First-principles data

Measurements on HfSiO4 (amorphous) at ambient pressure find a band gap of 6.0 eV. Within HSE06@PBE, HfSiO4 (space group Pmmm) (under 5 GPa pressure) is found to have a computed VBM–CBM gap of 3.92 eV. Pb2In (space group I4/mmm) was studied in PET-MAD-S 1.6 (machine-learned potential), where its ΔH_f equals 0.03 eV atom⁻¹. Within optB88-vdW, Ni6GaSi (space group P4/mmm) is found to have a mean density of states in a window of roughly ±0.2 eV centred on E_F of 0.920 states/eV per atom. Within DFT (PBE), Ag3Sb (space group Pmmn) (-1% biaxial strain in the (010) plane) is found to have a first-shell Sb bond distance (max.) of 3.126 Å and a strain perpendicular to the (010) plane of 1.252 %. VNbS4 (space group P-6m2) was studied in DFT (LDA) (remark: doubtful: it includes the strain energy of another functional's geometry), where its ΔH_f equals -1.13 eV atom⁻¹. CsBr2F (space group P4/mmm) was studied in PET-MAD-S 1.6 (machine-learned potential), where its lowest zone-centre optic mode frequency (negative when imaginary) equals -40.31 1/cm. Within DFT (PBE), Ni2InSn (space group Fm-3m) (+1% (001) biaxial strain) is found to have a mean density of states in a window of roughly ±0.2 eV centred on E_F of 0.343 states/eV per atom, a ⟨v_F⟩ of 7.633 10⁵ m/s and a strain energy E_s of 0.953 meV/atom. Within DFT (PBE), Pd5AuSn2 (space group Amm2) is found to have a ΔH_f of -0.41 eV atom⁻¹. HfTa2C3 (space group P-3m1) was studied in DFT (PBEsol), where its mean density of states in a window of roughly ±0.2 eV centred on E_F equals 0.274 states/eV per atom. LaY (space group R-3m) (at 4 GPa) was studied in DFT (LDA), where its average volume per atom equals 28.2 Å^3/atom. Within mBJ, Al2SiGeO7 (space group Cm) (remark: doubtful) is found to have a directional harmonic mean hole mass ⟨1/m_h*⟩⁻¹ of 2.371 mₑ. CaZn2Ga2 (space group P4/nmm) was studied in PW91, where its mean density of states in a window of roughly ±0.2 eV centred on E_F equals 0.330 states/eV per atom.